Calculated properties

[LDA] wurtzite CdS (remark: doubtful: it includes the strain energy of another functional's geometry): E − E_ZB = -0.93 meV per atom